Calculated properties

NiFe<sub>2</sub> in Cmcm, No. 63, (001)-oriented surface, 8.5 Å thick / GGA-PBEsol / WF: 4.49 eV
NiS2, (100) film, about 9 Å thick, with O for the outermost S / GGA-PBEsol / WF: 5.41 eV
NiVGe in P2<sub>1</sub>/m, No. 11, (010)-oriented surface, 8.1 Å thick / GGA-PBEsol / WF: 4.71 eV
Ba2YMoO6 in Fm-3m, (110) surface, 11.8 Å film / DFT-LDA / WF: 2.68 eV
Au<sub>3</sub>BaGe in I4mm, No. 107, (100)-oriented surface, 11.9 Å thick / AM05 / WF: 3.44 eV
BiSnSbTe<sub>4</sub>, neutral Sn vacancy (site 2 of 2) in a sheet, cell size N<sub>atoms</sub> = 28 / r²SCAN / WF: 5.19 eV
ordered Ba<sub>0.5</sub>Sr<sub>0.25</sub>Ca<sub>0.25</sub> in P4mm, No. 99, (110)-oriented surface, 16.9 Å thick / WC / WF: 1.03 eV
CoMgGe in P4/nmm, No. 129, (100)-oriented surface, 17.3 Å thick / SCAN+rVV10 / WF: 4.41 eV
Ir<sub>4</sub>LaB<sub>4</sub> in P4<sub>2</sub>/n, No. 86, (001)-oriented surface, 7.9 Å thick / rev-vdW-DF2 / WF: 4.57 eV
GaY<sub>6</sub>Te<sub>5</sub> in C2/m, No. 12, (010)-oriented surface, 6.4 Å thick / HSE / WF: 2.96 eV
TiFeSi in Pnma, (010) surface, 9.7 Å film / GGA-PBEsol / WF: 4.70 eV
Y<sub>3</sub>PSe<sub>2</sub> in P-3m1, No. 164, (10-10)-oriented surface, 13.8 Å thick / HSE / WF: 3.43 eV
Nb5Mn in P4/mmm, (110) surface, 9.0 Å film / GGA-PBEsol / WF: 4.47 eV
Ta<sub>2</sub>Zr in P6<sub>3</sub>/mmc, No. 194, (10-10)-oriented surface, 9.6 Å thick / r²SCAN / WF: 3.82 eV
ZnAgHf, film, in (100) orientation,, ~8 Å thick, indexed on the ordered crystal's axes, outermost Ag replaced by Cu / vdW-DF / WF: 3.39 eV
Sn<sub>3</sub>Y<sub>4</sub>La<sub>2</sub>O<sub>2</sub> in I4/mmm, No. 139, (101)-oriented surface, 9.1 Å thick / HISS / WF: 2.61 eV